Calculated properties

binary-encounter-Bethe (BEB) theory on G0W0 levels//ωB97X-D3(BJ) gives gaseous InCl3(NMe3) (name: trichloro(trimethylamine)indium) (remark: not checked against measurements) a Maxwellian EII rate coefficient at kT_e = 2 eV of 4.7e-16 m³/s, a Maxwellian EII rate coefficient at kT_e = 3 eV of 4.4e-15 m³/s, a Maxwellian EII rate coefficient at kT_e = 5 eV of 3.1e-14 m³/s and a Maxwellian EII rate coefficient at kT_e = 10 eV of 1.7e-13 m³/s.
binary-encounter-Bethe (BEB) theory on G0W0 levels//ωB97X-D3(BJ) predicts that gaseous YCl2(NCO) (name: dichloro(isocyanato)yttrium) (remark: not checked against measurements) has a Maxwellian EII rate coefficient at kT_e = 2 eV of 2.9e-16 m³/s, a Maxwellian EII rate coefficient at kT_e = 3 eV of 2.8e-15 m³/s, a Maxwellian EII rate coefficient at kT_e = 5 eV of 2e-14 m³/s and a Maxwellian EII rate coefficient at kT_e = 10 eV of 1.1e-13 m³/s.
binary-encounter-Bethe (BEB) theory on G0W0 levels//ωB97X-D3(BJ) predicts that gaseous TeO2Br2 (name: dibromodioxotellurium) (remark: not checked against measurements) has a Maxwellian EII rate coefficient at kT_e = 2 eV of 2.4e-16 m³/s, a Maxwellian EII rate coefficient at kT_e = 3 eV of 2.4e-15 m³/s, a Maxwellian EII rate coefficient at kT_e = 5 eV of 1.8e-14 m³/s and a Maxwellian EII rate coefficient at kT_e = 10 eV of 9.9e-14 m³/s.
binary-encounter-Bethe (BEB) theory on G0W0 levels//ωB97X-D3(BJ) gives gaseous PtI2 (name: platinum diiodide) (remark: not checked against measurements) a Maxwellian EII rate coefficient at kT_e = 2 eV of 8.8e-16 m³/s, a Maxwellian EII rate coefficient at kT_e = 3 eV of 6.4e-15 m³/s, a Maxwellian EII rate coefficient at kT_e = 5 eV of 3.6e-14 m³/s and a Maxwellian EII rate coefficient at kT_e = 10 eV of 1.6e-13 m³/s.
binary-encounter-Bethe (BEB) theory on G0W0 levels//ωB97X-D3(BJ) predicts that gaseous In(NH2)2 (name: diamidoindium) (remark: not checked against measurements) has a Maxwellian EII rate coefficient at kT_e = 2 eV of 6e-16 m³/s, a Maxwellian EII rate coefficient at kT_e = 3 eV of 3.6e-15 m³/s, a Maxwellian EII rate coefficient at kT_e = 5 eV of 1.9e-14 m³/s and a Maxwellian EII rate coefficient at kT_e = 10 eV of 8.1e-14 m³/s.
binary-encounter-Bethe (BEB) theory on G0W0 levels//ωB97X-D3(BJ) gives gaseous NbH4 (name: niobium tetrahydride) (remark: not checked against measurements) a Maxwellian EII rate coefficient at kT_e = 2 eV of 3.3e-16 m³/s, a Maxwellian EII rate coefficient at kT_e = 3 eV of 2.5e-15 m³/s, a Maxwellian EII rate coefficient at kT_e = 5 eV of 1.5e-14 m³/s and a Maxwellian EII rate coefficient at kT_e = 10 eV of 6.6e-14 m³/s.
binary-encounter-Bethe (BEB) theory on Hartree-Fock orbitals with an ωB97M-V threshold predicts that gaseous CoHF (name: fluorohydridocobalt) (remark: not checked against measurements) has a Maxwellian EII rate coefficient at kT_e = 2 eV of 6.7e-17 m³/s, a Maxwellian EII rate coefficient at kT_e = 3 eV of 6.6e-16 m³/s, a Maxwellian EII rate coefficient at kT_e = 5 eV of 4.9e-15 m³/s and a Maxwellian EII rate coefficient at kT_e = 10 eV of 2.8e-14 m³/s.
binary-encounter-Bethe (BEB) theory on G0W0 levels//ωB97X-D3(BJ) predicts that gaseous TeO2(OH)2 (name: dihydroxodioxotellurium) (remark: not checked against measurements) has a Maxwellian EII rate coefficient at kT_e = 2 eV of 1e-16 m³/s, a Maxwellian EII rate coefficient at kT_e = 3 eV of 1.2e-15 m³/s, a Maxwellian EII rate coefficient at kT_e = 5 eV of 9.6e-15 m³/s and a Maxwellian EII rate coefficient at kT_e = 10 eV of 6e-14 m³/s.
binary-encounter-Bethe (BEB) theory on Hartree-Fock orbitals with an ωB97M-V threshold gives gaseous TiCl4(thf) (name: tetrachloro(tetrahydrofuran)titanium) (remark: not checked against measurements) a Maxwellian EII rate coefficient at kT_e = 2 eV of 3.6e-16 m³/s, a Maxwellian EII rate coefficient at kT_e = 3 eV of 3.7e-15 m³/s, a Maxwellian EII rate coefficient at kT_e = 5 eV of 2.8e-14 m³/s and a Maxwellian EII rate coefficient at kT_e = 10 eV of 1.6e-13 m³/s.
binary-encounter-Bethe (BEB) theory on G0W0 levels//ωB97X-D3(BJ) gives gaseous ZnH(SMe) (name: hydrido(methanethiolato)zinc) (remark: not checked against measurements) a Maxwellian EII rate coefficient at kT_e = 2 eV of 4.5e-16 m³/s, a Maxwellian EII rate coefficient at kT_e = 3 eV of 3.2e-15 m³/s, a Maxwellian EII rate coefficient at kT_e = 5 eV of 1.8e-14 m³/s and a Maxwellian EII rate coefficient at kT_e = 10 eV of 8.3e-14 m³/s.
binary-encounter-Bethe (BEB) theory on G0W0 levels//ωB97X-D3(BJ) gives gaseous GeH2(NH3) (name: amminedihydridogermanium) (remark: not checked against measurements) a Maxwellian EII rate coefficient at kT_e = 2 eV of 9e-16 m³/s, a Maxwellian EII rate coefficient at kT_e = 3 eV of 4.9e-15 m³/s, a Maxwellian EII rate coefficient at kT_e = 5 eV of 2.2e-14 m³/s and a Maxwellian EII rate coefficient at kT_e = 10 eV of 8.4e-14 m³/s.
binary-encounter-Bethe (BEB) theory on Hartree-Fock orbitals with an ωB97M-V threshold gives gaseous BH(OH)2 (name: dihydroxyborane) (remark: not checked against measurements) a Maxwellian EII rate coefficient at kT_e = 2 eV of 3.4e-17 m³/s, a Maxwellian EII rate coefficient at kT_e = 3 eV of 4.3e-16 m³/s, a Maxwellian EII rate coefficient at kT_e = 5 eV of 4e-15 m³/s and a Maxwellian EII rate coefficient at kT_e = 10 eV of 2.7e-14 m³/s.
binary-encounter-Bethe (BEB) theory on G0W0 levels//ωB97X-D3(BJ) predicts that gaseous V(NMe2)4 (name: tetrakis(dimethylamido)vanadium) (remark: not checked against measurements) has a Maxwellian EII rate coefficient at kT_e = 2 eV of 1.9e-15 m³/s, a Maxwellian EII rate coefficient at kT_e = 3 eV of 1.1e-14 m³/s, a Maxwellian EII rate coefficient at kT_e = 5 eV of 6.3e-14 m³/s and a Maxwellian EII rate coefficient at kT_e = 10 eV of 3e-13 m³/s.
binary-encounter-Bethe (BEB) theory on G0W0 levels//ωB97X-D3(BJ) predicts that gaseous SeH(NHtBu) (name: (tert-butylamido)hydridoselenium) (remark: not checked against measurements) has a Maxwellian EII rate coefficient at kT_e = 2 eV of 6.2e-16 m³/s, a Maxwellian EII rate coefficient at kT_e = 3 eV of 4.6e-15 m³/s, a Maxwellian EII rate coefficient at kT_e = 5 eV of 2.8e-14 m³/s and a Maxwellian EII rate coefficient at kT_e = 10 eV of 1.4e-13 m³/s.
binary-encounter-Bethe (BEB) theory on G0W0 levels//ωB97X-D3(BJ) predicts that gaseous Co(C2Me2)(CO)2(NO) (name: (2-butyne)dicarbonyl(nitrosyl)cobalt) (remark: not checked against measurements; spin-contaminated) has a Maxwellian EII rate coefficient at kT_e = 2 eV of 7.9e-16 m³/s, a Maxwellian EII rate coefficient at kT_e = 3 eV of 4.9e-15 m³/s, a Maxwellian EII rate coefficient at kT_e = 5 eV of 2.8e-14 m³/s and a Maxwellian EII rate coefficient at kT_e = 10 eV of 1.4e-13 m³/s.
binary-encounter-Bethe (BEB) theory on G0W0 levels//ωB97X-D3(BJ) predicts that gaseous Ru(allyl)Br(CO)2 (name: (allyl)bromodicarbonylruthenium) (remark: not checked against measurements) has a Maxwellian EII rate coefficient at kT_e = 2 eV of 1e-15 m³/s, a Maxwellian EII rate coefficient at kT_e = 3 eV of 6.8e-15 m³/s, a Maxwellian EII rate coefficient at kT_e = 5 eV of 3.8e-14 m³/s and a Maxwellian EII rate coefficient at kT_e = 10 eV of 1.8e-13 m³/s.